RhNbO4(110) (space group No. 113) by G0W0 from r²SCAN, with the vacuum from r²SCAN -> ionization energy (G0W0) 6.83 eV, electron affinity χ at the G_0W_0 level 4.64 eV